Calculated properties

Within r2SCAN+rVV10, an interfacial Si dangling bond (O₂Si back-bonds) at the Si(110)/SiO<sub>2</sub> interface (1.4 Å into the amorphous SiO2 from interface 1, total charge 0, reaction: Si-H + H2O → Si-OH + H2) (remark: one path at one site in one model; not checked against measurements) is found to have an activation barrier in the forward direction of 1.65 eV. a dangling bond of O3≡Si• type near the SiO<sub>2</sub>/Si<sub>0.75</sub>Ge<sub>0.25</sub>(001) interface (Si<sub>0.75</sub>Ge<sub>0.25</sub> strained to Si) (3.6 Å into the amorphous SiO2 from interface 2, total charge 0, reaction: Si• + HF → Si-F + H) was studied in HISS (remark: one path at one site in one model; the released atom ends up bonded, not free; not checked against measurements), where its activation barrier in the forward direction equals 1.21 eV. Within r2SCAN+rVV10, a near-interface As dangling bond with two As-Ga back bonds in Al<sub>2</sub>O<sub>3</sub>/As-terminated GaAs(001) (0.7 Å into the GaAs from interface 1, the upper As-terminated (001) face of GaAs against Al2O3, total charge 0, reaction: As• + H2 → As-H + H) (remark: one path at one site in one model; a route with other bond changes is lower; the released atom ends up bonded, not free; not checked against measurements) is found to have an activation barrier in the forward direction of 0.46 eV. Within r2SCAN meta-GGA, near-interfacial V_O in an amorphous HfO<sub>2</sub>/In<sub>2</sub>O<sub>3</sub> bilayer, both layers amorphous (0.3 Å into the amorphous In2O3 from interface 2, total charge +1, reaction: H in the O vacancy → the vacancy + H on a nearby anion) (remark: one path at one site in one model; not checked against measurements) is found to have an activation barrier in the forward direction of 1.31 eV. Within r2SCAN meta-GGA, a C dangling bond (backed by three Si) near the interface of SiO2 on the polar faces of 4H-SiC (0.8 Å into the 4H-SiC from interface 2, the C face, (000-1), of 4H-SiC against SiO2, total charge -1, reaction: C-H + H in a bond of the channel → bare C + H2) (remark: one path at one site in one model; the same calculation in HSE06 missed its lab check) is found to have an activation barrier in the forward direction of 1.03 eV, a reverse reaction barrier of 0.86 eV and a reaction energy, ΔE of 0.17 eV. an O vacancy near the interface of HfO<sub>2</sub> on SiO<sub>2</sub> on Si(001) (0.3 Å into the Si from interface 1, the upper (001) face of Si against SiO2, total charge 0, reaction: Si-Si + H2O → Si-OH + H-Si) was studied in HISS (remark: one path at one site in one model; not checked against measurements), where its activation barrier in the forward direction equals 3.54 eV, its reverse reaction barrier equals 1.85 eV and its reaction energy, ΔE equals 1.69 eV. a germanium dangling bond backed by three germanium atoms near the interface between nitrided GeO<sub>2</sub> and (001) germanium (0.9 Å into the Ge from interface 1, total charge 0, reaction: Ge• + H2 → Ge-H + H) was studied in HISS (remark: one path at one site in one model; the released atom ends up bonded, not free; not checked against measurements), where its activation barrier in the forward direction equals 1.14 eV. Within HISS, near-interfacial V_O in an amorphous Al<sub>2</sub>O<sub>3</sub>/In<sub>3</sub>GaZn<sub>2</sub>O<sub>8</sub> bilayer, both layers amorphous (6.7 Å into the amorphous In3GaZn2O8 from interface 2, total charge +2, reaction: H in the O vacancy + H on a nearby anion → the vacancy + H2) (remark: one path at one site in one model; an end point may not be fully relaxed; not checked against measurements) is found to have an activation barrier in the forward direction of 0.28 eV. Within LC-ωPBE, a near-interface Si dangling-bond defect (two Ge neighbors, one O neighbor) in HfO<sub>2</sub>/SiO<sub>2</sub>/strained Si<sub>0.75</sub>Ge<sub>0.25</sub>(001) (lattice-matched in plane to Si) (0.4 Å into the Si0.75Ge0.25 from interface 4, the lower (001) face of Si0.75Ge0.25 against SiO2, total charge 0, reaction: Si• + H2 → Si-H + H) (remark: one path at one site in one model; the released atom ends up bonded, not free; the same calculation in HSE06 missed its lab check) is found to have an activation barrier in the forward direction of 0.97 eV. Within HISS, Si dangling bond with two N and one O back bonds near the Si(001)/Si<sub>4</sub>O<sub>5</sub>N<sub>2</sub> interface (1.9 Å into the amorphous Si4O5N2 from interface 1, total charge 0, reaction: Si-H + H′2 → Si-H′ + HH′) (remark: one path at one site in one model; not checked against measurements) is found to have an activation barrier in the forward direction of 2.92 eV, a reverse reaction barrier of 2.94 eV and a reaction energy, ΔE of -0.02 eV. Within HSE06 hybrid DFT, host O atom near the interface of a-HfO<sub>2</sub> on a-InGaZnO<sub>4</sub> (2.8 Å into the amorphous InGaZnO4 from interface 2, total charge +1, reaction: O-H → H on another O, sought towards the channel's middle) (remark: one path at one site in one model; not checked against measurements) is found to have an activation barrier in the forward direction of 0.52 eV, a reverse reaction barrier of 0.18 eV and a reaction energy, ΔE of 0.33 eV. an O vacancy near the interface of amorphous SiO2 on amorphous InGaZnO4 (model 2) (5.4 Å into the amorphous SiO2 from interface 1, total charge 0, reaction: Si-Si + NH3 → Si-NH2 + H-Si) was studied in RPBE (remark: one path at one site in one model; not checked against measurements), where its activation barrier in the forward direction equals 2.21 eV, its reverse reaction barrier equals 1.67 eV and its reaction energy, ΔE equals 0.54 eV. a regular Si-Si bond near the interface of SiO2 on Si0.5Ge0.5(001) strained to Si (1.6 Å into the Si0.5Ge0.5 from interface 1, total charge 0, reaction: among the atoms of Si-Si + H2O, a step that breaks Si-Si and O-H and forms Si-O, Si-H and Si-O) was studied in r2SCAN meta-GGA (remark: one path at one site in one model; a more direct path may be much lower; not checked against measurements), where its activation barrier in the forward direction equals 2.43 eV and its reverse reaction barrier equals 2.16 eV. Within RPBE, an unsaturated bond on a Si atom bonded to three N atoms, close to the interface of Si<sub>3</sub>N<sub>4</sub> on the polar faces of GaN (1.0 Å into the amorphous Si3N4 from interface 2, the N face, (000-1), of GaN against Si3N4, total charge 0, reaction: Si-H → bare Si + H on a nearby anion) (remark: one path at one site in one model; the bonds that change differ from those named; not checked against measurements) is found to have an activation barrier in the forward direction of 1.81 eV, a reverse reaction barrier of 0.47 eV and a reaction energy, ΔE of 1.34 eV. Si dangling bond back-bonded to two Si and one O near the Al<sub>2</sub>O<sub>3</sub>/Si(001) interface (0.6 Å into the Si from interface 1, the upper (001) face of Si against Al2O3, total charge 0, reaction: Si-H → bare Si + H in a nearby bond) was studied in r2SCAN meta-GGA (remark: one path at one site in one model; more than one step, with one saddle converged; the same calculation in HSE06 missed its lab check), where its activation barrier in the forward direction equals 2.85 eV and its reverse reaction barrier equals 0.80 eV. an O vacancy near the interface of amorphous HfO2 on amorphous In3GaZn2O8 (1.2 Å into the amorphous In3GaZn2O8 from interface 1, total charge 0, reaction: the O vacancy + H2 → 2 H on its cations) was studied in r2SCAN+rVV10 (remark: one path at one site in one model; not checked against measurements), where its activation barrier in the forward direction equals 1.19 eV, its reverse reaction barrier equals 1.55 eV and its reaction energy, ΔE equals -0.36 eV.